Simulation summary

Q: What does MEAM (force field) give for MnFe (Cmmm) (+2.4% isotropic strain within the (010) plane)?
A: The mean atomic volume is 12.2 Å³ per atom.

Task: estimate the GAM result for Cd4STe3 (P3m1).
Answer: mean atomic volume 35.5 Å³ per atom